{"compound": "gas-phase reaction LaCp2Ph → LaCp2 + Ph", "method": "a collision-limit estimate on PBE0-D3(BJ)", "remark": "not checked against measurements", "log10(k∞,max/s⁻¹) at 200 °C": -16.2, "log10(k∞,max/s⁻¹) at 300 °C": -10.1, "log10(k∞,max/s⁻¹) at 400 °C": -5.9}
{"compound": "RuAl", "space_group": "Pm-3m, cubic", "system": "gallium replacing ruthenium at the fault corresponding to the peak of the [001](110) GSFE curve", "method": "r²SCAN", "remark": "this method probably overstates the magnetism", "μ(Ga) at the nearest site to the fault plane [Bohr magnetons]": 0.00, "m_Ga away from the fault (bulk-like site) [Bohr magnetons]": 0.00}
{"compound": "amorphous Ga2O3", "system": "Ga atom (neighbours O at 1.80, 1.82, 1.84 and 1.85 Å; nearest metal Ga at 2.83 Å; 2.65 Å from the defect) at interstitial H (charge 0; as H on metal; nearest metals Ga at 1.8 Å, Ga at 2.2 Å, Ga at 2.6 Å, Ga at 2.8 Å and Ga at 3.4 Å)", "method": "HSE06 on r2SCAN geometries", "remark": "a learned potential made the glass; this method's Ga and In couplings were 30 to 70% too small in two measured radicals; the isotropic part lacks core polarization; this form is never the stable one in HSE06", "⁶⁹Ga isotropic hyperfine coupling constant [MHz]": -16.7, "smallest-magnitude principal value of the ⁶⁹Ga hyperfine tensor [MHz]": -16.4, "⁶⁹Ga hyperfine tensor eigenvalue of second-largest magnitude [MHz]": -16.5, "⁶⁹Ga HFC tensor principal value of greatest magnitude [MHz]": -17.3}
{"compound": "unimolecular decomposition of gaseous V(OH)⁻ to OH and the atomic anion V⁻", "method": "ωB97M-V//ωB97X-D3(BJ)", "remark": "not checked against measurements", "dissociation energy at 0 K [eV]": 4.60}